Simulation summary

At the PET-OMAD-S (machine-learned potential) level, ZrHfN2 [P-6m2] shows a bulk modulus of 236 GPa.
According to DFT-LDA, Sn2LaBaO6 [Fm-3m] has an energy of formation of -2.5 eV/atom.
According to B3PW91, La4O4TeS [Cmmm] ((100) biaxial strain, ε = +0.8%) has a computed smallest direct gap of 3.771 eV.
At the r2SCAN meta-GGA level, MgCd3S2Se2 [R3m] shows an energy of formation of -1.0 eV/atom.
At the HSE06 hybrid DFT level, AlBN2 [R3m] shows a computed band gap of 4.6 eV.
At the r2SCAN-L level, NiCuLaP2 [I-4m2] shows a volume of 17 Å³/atom.
At the GGA-PBEsol level, AlNaS2 [C2] (remark: without LO-TO splitting) shows a top optical phonon of 518 cm-1.
At the HSE06 hybrid DFT level, VW7 [P4/mmm] shows a density of states within about 0.2 eV of the Fermi level of 0.304 states/eV per atom.
According to rigid-ion Morse (force field), rock-salt BaO [Fm-3m] (+1% biaxial strain in the (110) plane) has a volume of 21 Å³/atom.
According to optB86b-vdW, ordered In0.5Al0.5Sb [R3m] (under uniaxial strain of +1.6% in the [11-20] direction) has an energy relative to the unstrained cell of 1.548 meV/atom and a uniaxial stress, positive in tension of 0.955 GPa.
According to SG4, Ba2AlTaO6 [Fm-3m] has a lowest optical phonon at the zone centre (negative if imaginary) of 134.0 cm⁻¹, a mean electronic relative permittivity of 4.727, a long-wavelength refractive index (mean over directions) of 2.174 and a birefringence (extraordinary less ordinary index) of 0.000.
According to rev-vdW-DF2, W3Nb [Immm] (at a pressure of 4 GPa) has a density of states within about 0.2 eV of the Fermi level of 0.392 states/eV per atom and a mean Fermi velocity of 7.875 10⁵ m/s.
According to SCAN+rVV10, In2LiNaO4 [I-4] (remark: doubtful: the cell and its end members may not have kept one structure) has an energy of mixing from NaInO2 and LiInO2 in the I-42d structure of 20.88 meV/atom.
At the vdW-DF-cx level, ZnAl [R-3m] shows a density of states within about 0.2 eV of the Fermi level of 0.329 states/eV per atom.
According to r2SCAN meta-GGA, tungsten digermanide (WGe2) [I4/mmm] ((001) biaxial strain, ε = -1%) has a lowest optical phonon at the zone centre (negative if imaginary) of 177.1 cm⁻¹.
According to r2SCAN meta-GGA, PdYP [P63/mmc] has a lowest optical phonon at the zone centre (negative if imaginary) of 67.03 cm⁻¹.